With DFT-PBEsol, we obtain for Ti2Nb4Ni9 in P-1 a transverse speed of sound in a polycrystal of 2.560 km/s and an elastic Debye temperature of 366.4 K.